{"compound": "Tl2Si2O5", "space_group": "#60", "method": "r2SCAN", "highest hole effective mass in any crystal direction [mₑ]": 2.76, "energy separation to the next band at the valence band maximum [eV]": 0.17, "smallest separation ΔE_min to the next band for near-edge hole states [eV]": 0.00, "absolute VBM offset between spin channels [eV]": 0.00}
{"compound": "Ca2OCl2", "space_group": "#72", "method": "r2SCAN", "remark": "or more", "highest hole effective mass in any crystal direction [mₑ]": 50}
{"compound": "Tl2WO4 (thallous tungstate)", "space_group": "#62", "method": "r2SCAN", "highest hole effective mass in any crystal direction [mₑ]": 34.25, "energy separation to the next band at the valence band maximum [eV]": 0.00, "smallest separation ΔE_min to the next band for near-edge hole states [eV]": 0.00, "absolute VBM offset between spin channels [eV]": 0.00}
{"compound": "HfSn2S4", "space_group": "#62", "method": "r²SCAN+rVV10", "highest hole effective mass in any crystal direction [mₑ]": 4.12, "energy separation to the next band at the valence band maximum [eV]": 0.03, "smallest separation ΔE_min to the next band for near-edge hole states [eV]": 0.00, "absolute VBM offset between spin channels [eV]": 0.00}
{"compound": "ScRhO3", "space_group": "#161", "method": "r²SCAN+rVV10", "highest hole effective mass in any crystal direction [mₑ]": 4.14, "energy separation to the next band at the valence band maximum [eV]": 0.34, "smallest separation ΔE_min to the next band for near-edge hole states [eV]": 0.00, "absolute VBM offset between spin channels [eV]": 0.00}
{"compound": "Se2S", "space_group": "#14", "method": "r2SCAN", "highest hole effective mass in any crystal direction [mₑ]": 2.88, "energy separation to the next band at the valence band maximum [eV]": 0.40, "smallest separation ΔE_min to the next band for near-edge hole states [eV]": 0.02, "absolute VBM offset between spin channels [eV]": 0.00}
{"compound": "ScSnS3", "space_group": "C2/m", "method": "r2SCAN", "highest hole effective mass in any crystal direction [mₑ]": 1.04, "energy separation to the next band at the valence band maximum [eV]": 1.20, "smallest separation ΔE_min to the next band for near-edge hole states [eV]": 0.89, "absolute VBM offset between spin channels [eV]": 0.00}
{"compound": "SnP2O7", "space_group": "P21/c", "method": "a calculation of effective masses (r²SCAN on HSE06's structure, without spin-orbit coupling)", "remark": "or more", "highest hole effective mass in any crystal direction [mₑ]": 50}
{"compound": "ordered Ge0.5Si0.5As", "space_group": "#160", "method": "r²SCAN+rVV10", "highest hole effective mass in any crystal direction [mₑ]": 0.83, "energy separation to the next band at the valence band maximum [eV]": 0.97, "smallest separation ΔE_min to the next band for near-edge hole states [eV]": 0.88, "absolute VBM offset between spin channels [eV]": 0.00}